DFT results

compound; symmetry; system; theory; remark; substitutional energy [eV]
AgGaO2; Pna21; Cd substituting for Ga, 1 in 8; HSE06; doubtful: it includes the strain energy of another functional's geometry; 4.70
NiCuZnAl; P4mm; Sn substituting for Al, 1 in 8; r2SCAN; -; 1.62
AlGaNP; Pmc2_1, orthorhombic; O atom occupying a N lattice site (O_N), 1/8 substitution; PBEsol; -; -1.88
AlTaTiC; P-6m2, hexagonal; B atom occupying a C lattice site (B_C), 1/8 substitution; r²SCAN+SOC; doubtful: it includes the strain energy of another functional's geometry; 0.94